Simulation summary

| compound | symmetry | case | theory | result |
|---|---|---|---|---|
| GeO4Ra2 | I4/mmm | (100) face, 10.1 Å film | DFT-r2SCAN | valence band maximum below the vacuum level 3.2 eV |
| CsF6LaSn | P321 | - | PET-MAD-S 1.6 (machine-learned potential) | cell volume per atom 18 Å³/atom |
| AgPdSn4 | P4/mmm | (101) face, 7.6 Å film | r2SCAN+SOC | work function φ 4.3 eV |
| Ga2GeLaPd | C2 | - | DFT-r2SCAN | density of electronic states g(E) within roughly 0.4 eV on either side of the Fermi level 0.247 states/eV per atom |